First-principles data

When a Ga atom (bonded to 4 O; 3.38 Å from the defect) at an O vacancy (charge +2; the missing O was bonded to 3 Ga; nearest metals Ga at 1.7 Å, Ga at 2.4 Å, Ga at 2.7 Å, Ga at 2.9 Å and Ga at 3.2 Å) in amorphous gallium-zinc oxide (5:1 Ga:Zn) is calculated with r²SCAN (remark: such values missed their lab check; a learned potential made the glass), the ⁷¹Ga quadrupole coupling C_Q (eQV_zz/h) is 13.7 MHz and the quadrupole asymmetry parameter η is 0.34.

When a Ga atom (bonded to 4 O at 1.82 to 1.86 Å) (the higher in coupling of 2 such) in amorphous gallium-zinc oxide (2:1 Ga:Zn) (quenched structure 3, no defects) is calculated with r²SCAN (remark: such values missed their lab check; a learned potential made the glass), the ⁷¹Ga quadrupole coupling C_Q (eQV_zz/h) is 10.9 MHz and the quadrupole asymmetry parameter η is 0.52.